Computed values

Ge5SnY8 (space group I-4), neutral germanium vacancy (site 1 of 2), 28-atom supercell by r2SCAN meta-GGA -> mean outward displacement of first-shell atoms from the defect site 0.039 Å, largest displacement of a host atom 0.137 Å
(010)-oriented La6NO5 surface (space group C2/m), 16.3 Å thick layer by MACE-MPA-0 (machine-learned potential) -> surface energy σ 0.98 J/m^2
strontium stannate (SrSnO3) (space group Cmcm), (110) surface, 12.2 Å thick layer by SevenNet-l3i5 (machine-learned potential) -> surface energy σ 0.92 J/m^2
CdN2Si (space group Pna2_1), oxygen atom occupying a nitrogen lattice site (site 2 of 2), on 1 of 16 sublattice sites by r2SCAN+rVV10 -> calculated width of the largest electronic gap close to E_F 1.648 eV, calculated E_LUMO − E_HOMO 0.000 eV
AgBa2Si, (11-20) thin film, thickness t ≈ 9 Å (ordered-cell indices), Au substitution at the outermost Ag sites by DFT (PBEsol) -> calculated band-gap energy 0.00 eV
HfNi2Si2 (space group I4/mmm), Li substituting for Si, 25% Li by DFT-LDA -> electronic density of states near the Fermi level (within about 0.4 eV) 0.623 states/eV per atom
Nb6AlGaC2 (space group Amm2) by DFT-LDA (remark: doubtful: it includes the strain energy of another functional's geometry) -> enthalpy of formation -0.52 eV per atom
SmTl (space group Pm-3m), (110) surface, 8.2 Å film by PET-OMat-S (machine-learned potential) -> surface energy σ 0.72 J/m^2
(010)-oriented Hf2RuSi2 surface (space group C2/m), 6.0 Å thick layer by optB88-vdW -> work function Φ 4.53 eV
MgTiZn2 (space group Fm-3m), (110) surface, 8.9 Å film by mBEEF (remark: doubtful: it includes the strain energy of another functional's geometry) -> surface energy σ 1.33 J/m^2
(100)-oriented stannite copper iron tin sulfide surface, 8.1 Å thick layer by HSE06 hybrid DFT (remark: not the ground state; doubtful: it includes the strain energy of another functional's geometry) -> surface energy σ 0.92 J/m^2
(110)-oriented AgAuSc surface (space group I4mm), 7.4 Å thick layer by r2SCAN+SOC -> electronic density of states near the Fermi level (within about 0.2 eV) 0.667 states/eV per atom